Calculations on ordered NaBr0.5Cl0.5 in No. 123 with DFT-r2SCAN (remark: doubtful: the differences between the cells may be largely numerical noise or rounding) yield a ΔE_mix vs. Fm-3m NaCl and Fm-3m NaBr of 11.60 meV per atom.